DFT results

DFT (PBEsol) gives tetragonal HfZrN2 (P4/mmm, tetragonal) (+3% biaxial strain in the (001) plane) a lattice constant a of 3.296 Å, a lattice constant c of 4.484 Å, a density of 10.15 g/cm³, a mean distance to the nearest neighbour of 2.242 Å, a shortest distance from N to its first shell of neighbours of 2.242 Å and a longest distance from N to its first shell of neighbours of 2.330 Å.